Calculated properties

the TiSi2/CdTe(110) contact was studied in r2SCAN with HSE06 band edges (remark: this method failed a lab check: a barrier's change between two contacts on one III–V crystal; this method failed a lab check: a barrier's change between two nitrides or other such compounds on Si or Ge), where its n-type SBH equals 0.26 eV and its p-type SBH equals 0.98 eV. Within r2SCAN+rVV10, tetragonal Pb2ZrTiO6(110) [perovskite (100)] on a cubic NaCl(110) substrate is found to have a work per unit area to separate the interface into two free surfaces of 0.76 J/m2, a shortest distance across the interface of 2.33 Å and a dipole-induced potential shift at the interface of -0.25 eV. interfacial aluminum impurity on silicon lattice sites, CoSi2(110) on Si(110) (2D concentration of 0.8×10¹⁴ atoms per cm²) was studied in r²SCAN (remark: the contact is strongly strained; the reference site may not be converged; an idealized interface; this method failed its lab check), where its solute segregation energy ΔE_seg referenced to a bulk-like site in Si equals -1.22 eV and its segregation energy from bulk CoSi2 equals -0.34 eV. Within r2SCAN with HSE06 band edges, the Au3Cu/GaAs(110) contact (remark: this method failed its lab check) is found to have an n-type SBH of 0.84 eV and a p-type SBH of 0.39 eV. Within r2SCAN+rVV10, tetragonal SrGa4(101) on a hexagonal WS2(0001) substrate (remark: this method failed a lab check: work of separation) is found to have a work per unit area to separate the interface into two free surfaces of 0.75 J/m2. the Au2Ga/diamond(100) contact was studied in r2SCAN with HSE06 band edges (remark: this method failed its lab check), where its n-type SBH equals 4.52 eV and its p-type SBH equals 0.78 eV. hexagonal AlB2(0001) on a hexagonal Co(0001) substrate was studied in r2SCAN+rVV10, where its work per unit area to separate the interface into two free surfaces equals 3.89 J/m2, its shortest distance across the interface equals 2.01 Å and its work function difference (AlB2 minus Co) equals 0.83 eV. Within r2SCAN+rVV10, rhombohedral LaAlO3(01-12) on a fcc Cu(100) substrate (remark: this method missed its lab check) is found to have a bulk static dielectric constant of the film material along the film normal of 25.7 and a high-frequency relative permittivity ε_∞ of the film's bulk crystal along the interface normal of 4.44. Within r2SCAN+rVV10, cubic OsSi(110) on a cubic AlP(110) substrate is found to have a work per unit area to separate the interface into two free surfaces of 2.12 J/m2, a shortest distance across the interface of 2.16 Å and a dipole-induced potential shift at the interface of 0.85 eV. the MoSi2/Si(111) contact, with Pd segregation was studied in r2SCAN with HSE06 band edges (remark: this method failed its lab check), where its n-type SBH equals 0.64 eV and its p-type SBH equals 0.48 eV. MoSSe on MoSe2 was studied in r2SCAN+rVV10 with HSE06 band edges, where its conduction-band offset (MoSSe minus MoSe2) equals 0.175 eV. amorphous SiO2/predominantly crystalline HfO2 with an oxide layer of 50% beryllium and 50% indium was studied in r2SCAN with HSE06's opening (remark: a learned potential made the glass), where its calculated slab E_g equals 4.292 eV. the WSeS/WSSe vdW heterojunction was studied in r2SCAN+rVV10 with HSE06 band edges (remark: this method failed a lab check: barrier for holes), where its valence-band offset (WSSe minus WSeS) equals 0.659 eV. Within r2SCAN+rVV10 with HSE06 band edges, the rhombohedral RbLaSe2(10-14)/cubic antiperovskite Ca3PN(110) interface is found to have a valence-band offset (RbLaSe2 minus Ca3PN) of -2.68 eV and a conduction-band offset (RbLaSe2 minus Ca3PN) of -1.43 eV. Within r2SCAN+rVV10, P-3m1 Ge2Sb2Te5(0001) on R-3m GeSb2Te4(0001) is found to have a work per unit area to separate the interface into two free surfaces of 0.34 J/m2, a shortest distance across the interface of 3.89 Å and a dipole-induced potential shift at the interface of -0.01 eV. monoclinic HfZrO4(001) on a cubic TaN(100) substrate was studied in r2SCAN+rVV10 (remark: carriers leaked into the film; this method missed its lab check), where its film's out-of-plane static permittivity equals 19.9.